Computed values

Task: estimate the DFT (r2SCAN) result for Sr4Cl5F3 [Pm].
Answer: net magnetic moment 0.00 μB/atom

Task: estimate the DFT (r2SCAN) result for LuAlF6 [I4/m, #87].
Answer: net magnetic moment 0.00 μB/atom

Task: estimate the DFT (r2SCAN) result for LaMg2Al [F-43m, #216].
Answer: net magnetic moment 0.00 μB/atom

Task: estimate the DFT (r2SCAN) result for silver hexacyanoiridate (Ag3Ir(CN)6) [C2/m, #12].
Answer: net magnetic moment 0.00 μB/atom

Task: estimate the DFT (r2SCAN) result for Y3Sc2Si3 [P63/mcm, #193].
Answer: net magnetic moment 0.00 μB/atom

Q: What does r²SCAN+rVV10 give for Na5Bi4 [Immm, #71]?
A: The net magnetic moment is 0.00 μB/atom.

Q: What does DFT (r2SCAN) give for Ti2Nb3Tc [P4/mmm, #123]?
A: The net magnetic moment is 0.00 μB/atom.

Q: What does rev-vdW-DF2 give for Zr2AsTe2 [R-3m, #166]?
A: The net magnetic moment is 0.00 μB/atom.

Q: What does DFT (r2SCAN) give for CaIn6Sn2 [Fmmm, #69]?
A: The net magnetic moment is 0.00 μB/atom.

Task: estimate the r²SCAN+rVV10 result for NiSi3P4 [I-42m].
Answer: net magnetic moment 0.00 μB/atom

Task: estimate the DFT (r2SCAN) result for Li2SrMg2Si2 [R-3m, #166].
Answer: net magnetic moment 0.00 μB/atom

Q: What does DFT (r2SCAN) give for SrZnInP2 [R-3m, #166]?
A: The net magnetic moment is 0.00 μB/atom.